DFT results

| formula | space group | theory | remark | theoretical least direct gap [eV] |
|---|---|---|---|---|
| Al1 H6 Nd1 | No. 166 | HSE | 4f levels left out | 3.78 |